Crystal	Symmetry	System	Method	Specific surface energy [J/m2]
LaPdGa	P-62m	(10-10) surface, 6.2 Å film	DFT-PBEsol	1.22